Calculated properties

At the GGA-PBEsol level, a neutral nitrogen monovacancy (V_{N}) in Ta₂W₂CN in P2/m (24-atom cell, from the pure elements) shows a formation energy E_f of 2.2 eV.
At the r2SCAN+rVV10 level, a neutral Mn vacancy (site 1 of 2) in Mn3O4 in I41/amd (28-atom cell, O-rich) (remark: not the ground state; doubtful: it includes the strain energy of another functional's geometry) shows a formation energy E_f of -1.0 eV.
At the SevenNet-0+D3(BJ) (machine-learned potential) level, a neutral Zn vacancy in ZnF2 in Pbcn (24-atom cell, F-rich) shows a formation energy E_f of 0.6 eV.
According to MACE-MPA-0 (machine-learned potential), neutral antisite aluminum on the titanium sublattice (Al_{Ti}) in TiNbCuAl₅ intermetallic in P4/mmm (32-atom cell, from the pure elements) has a formation energy E_f of 1.0 eV.
According to PBE+D3(BJ), a neutral Se vacancy (site 2 of 3) in In4Se3S in P3m1 (32-atom cell, from the pure elements) has a formation energy E_f of 2.2 eV.
According to SevenNet-l3i5 (machine-learned potential), a neutral potassium monovacancy (V_{K}) in K₂TiF₆ (potassium titanium fluoride) in P3̄m1 (27-atom cell, from the pure elements) has a formation energy E_f of 5.4 eV.
According to PET-OMAD-S (machine-learned potential), a neutral magnesium monovacancy (V_{Mg}) (site 4 of 4) in SrCa₃Mg₈ intermetallic in P3m1 (36-atom cell, from the pure elements) has a formation energy E_f of 1.0 eV.
According to DFT-LDA, a neutral Ge vacancy (site 1 of 2) in HfGe2SiO8 in P2 (24-atom cell, from the pure elements) (remark: doubtful: it includes the strain energy of another functional's geometry) has a formation energy E_f of 11.2 eV.
At the MACE-MPA-0 (machine-learned potential) level, a neutral gallium monovacancy (V_{Ga}) in LaGa₂ intermetallic in Cmmm (under -2.4% of biaxial strain in the (11-20) plane, 24-atom cell, Ga-rich) shows a formation energy E_f of 1.5 eV.
According to GGA-PBE, a neutral Al vacancy (11-fold site) in CoAuAl3 in P3m1 (30-atom cell, from the pure elements) (remark: doubtful: it includes the strain energy of another functional's geometry) has a formation energy E_f of 1.9 eV.
According to PBE+D3(BJ), a neutral In vacancy (site 4 of 4) in In4PAs3 in R3m (32-atom cell, from the pure elements) (remark: doubtful: it includes the strain energy of another functional's geometry) has a formation energy E_f of 3.6 eV.
According to PET-OMat-S (machine-learned potential), a neutral aluminum monovacancy (V_{Al}) (site 4 of 5) in GaAl₅N₄As₂ in P3m1 (36-atom cell, from the pure elements) has a formation energy E_f of 2.7 eV.